DFT results

Calculations on the recoil ejection of F from the surface of F-modified Al(111) (4.8 F nm⁻² added to the bare surface) (single recoil event of 8.143 eV, outermost F knocked outward at 0° to the surface normal, 1 F-Al bond to the substrate, 0.83 nm² supercell at 0 K) with r2SCAN molecular dynamics yield a height gained by the fluorine atom after 6.19 fs of 0.53 Å, a height gained by the fluorine atom after 13.65 fs of 1.06 Å, a height gained by the fluorine atom after 21.34 fs of 1.50 Å, a height gained by the fluorine atom after 32.72 fs of 2.04 Å, a height gained by the fluorine atom after 46.11 fs of 2.57 Å and a height gained by the fluorine atom after 58.33 fs of 3.02 Å.